DFT results

| compound | symmetry | system | theory | ΔEc relative to GaAs (HSE06) [eV] | hole barrier height Φh from GaAs (HSE06) [eV] | lower of the electron and hole barriers from GaAs (HSE06, most stable facet) [eV] |
|---|---|---|---|---|---|---|
| monoclinic Gd2MgHfO6(111) surface | P21/c, #14 | against: GaAs | band alignment (HSE06, as a correction to r²SCAN) | 2.66 | 2.33 | 2.33 |